Computed values

Task: estimate the r2SCAN result for Al on N's site in a stack of monoclinic HfO2(001) between TiN(111) electrodes (in the electrode's outer plane at interface 1, at a site bonded to 6 Ti, 6.3×10¹³ per cm²) (remark: one site in one model; the defect moves or rebonds away from this site; not checked against measurements).
Answer: formation energy at the electrode's Fermi level (against fcc Al and N2 molecules) 6.02 eV

Q: What does LAK give for interstitial-type O defect in an electrode/dielectric/electrode stack of W(110) and amorphous HfO₂ (interface 1, 1.2 Å from the electrode's surface plane, 8.8×10¹³ /cm²) (remark: one site in one model; includes a wider rearrangement of the stack; not checked against measurements)?
A: The formation energy at the electrode's Fermi level (against O2 molecules) is -4.30 eV.

Q: What does r2SCAN give for H on O's site in a stack of monoclinic ZrO₂(010) between TiN(001) electrodes with 5.5 more O per nm² (2.0 Å from the outermost atomic plane of the electrode at interface 1, coordinated by 1 Ti and 2 Zr, 9.2×10¹³ cm⁻²) (remark: one site in one model; the defect moves or rebonds away from this site; includes another atom's leaving its site; includes a wider rearrangement of the stack; not checked against measurements)?
A: The formation energy at the electrode's Fermi level (against H2 molecules and O2 molecules) is 1.75 eV.

Task: estimate the LAK result for V_O in TiN(111)/o-Hf₀.₅Zr₀.₅O₂/TiN(111) with 5.6 excess O/nm² (8.9 Å from the surface atomic plane of the electrode at interface 1, on an orthorhombic Hf₀.₅Zr₀.₅O₂ site coordinated to 2 Hf and 2 Zr, areal concentration 6.3×10¹³ cm⁻²) (remark: one site in one model; not checked against measurements).
Answer: formation energy at the electrode's Fermi level (against O2 molecules) 6.26 eV, scavenging energy to move this site's O into the electrode (negative if favourable) (between the electrode's inner atoms) 7.73 eV, scavenging energy to move this site's O into the electrode (negative if favourable) (in a vacancy of N that the electrode already has) 1.42 eV and energy to move this site's O to the nearer interface (negative if favourable) 1.72 eV